| compound | symmetry | case | functional | result |
|---|---|---|---|---|
| Ga8SbAs7 | F-43m | - | r²SCAN | volume per atom 23.5 A^3/atom |
| ZrMoN2 | P63/mmc | - | r²SCAN | volume per atom 11.0 A^3/atom |
| Ni2InSbO6 | R3 | gap: HSE06, wavelength: 589, thickness: 500 | r2SCAN+U with independent particles and HSE06's gap, at 589 nm | refractive index at 589 nm (for photon energies below the direct gap) 2.087; birefringence at 589 nm (if below the direct band gap) 0.027 |
| Ca3CdS4 | P-43m | - | HSE06 | calculated minimum direct band gap 3.70 eV |
| MgCdSeS | Pna21 | - | r²SCAN | bulk modulus K 55 GPa |
| strontium tellurite (SrTeO3) | R-3 | temperature: 300, mass of: Sr, mass: 40.1 | Boltzmann equation in r2SCAN, with Sr's mass set to 40.1 | orientation-averaged phonon thermal conductivity at room temperature from the Boltzmann transport equation using r²SCAN and a modified mass for one element 1.04 W/m-K; maximum directional κ_L at room temperature from the r2SCAN phonon Boltzmann transport equation with one element's mass modified 1.09 W/m-K; smallest principal component of the lattice thermal conductivity tensor at room temperature from the Boltzmann transport equation with r²SCAN and a modified mass for one element 1.01 W/m-K; r2SCAN-BTE phonon thermal conductivity anisotropy factor (highest/lowest direction) at room temperature after changing the atomic mass of one element 1.09; r2SCAN BTE isotope-pure κ_ph at room temperature, averaged over directions, with one element assigned a different mass 1.04 W/m-K; average phonon linewidth-to-frequency ratio at room temperature from the r2SCAN Boltzmann transport equation with the mass of one element modified 5.34 % |
| AsSe2 | P21 | - | r2SCAN+rVV10 | calculated Kane energy at the minimum direct band gap 0.30 eV; calculated absorption onset relative to the band gap 0.23 eV |
| CuPt2Se4 | Fd-3m | - | HSE06 | calculated band gap 0.00 eV |
| Sc5Pt2Bi | I4/mcm | - | r²SCAN | volume per atom 21.6 A^3/atom |
| beta-Ta2H | C222 | - | r²SCAN | shear modulus 73 GPa; elastic modulus 196 GPa |
| GaAl2N3 | Cm | - | r2SCAN, harmonic | lowest zone-centre optical mode frequency calculated with r2SCAN (negative if imaginary) 164 cm^-1; r2SCAN frequency of the highest-lying Γ phonon before the LO-TO correction 792 cm^-1; minimum r2SCAN phonon frequency at cell-doubling zone-boundary points (negative if imaginary) 106 cm^-1; frequency of the leading phonon instability in r²SCAN (negative, 0 if no mode is unstable) 0 cm^-1; max. phonon freq. (r2SCAN) 871 cm^-1; average phonon frequency (r2SCAN) 494 cm^-1 |
| CsNiI3 | P63/mmc | - | Meep, on r2SCAN with the gap of HSE06 | wire grid polarizer contrast ratio at 365 nm 6.7 dB; wire-grid polarizer transmittance at 365 nm 77 % |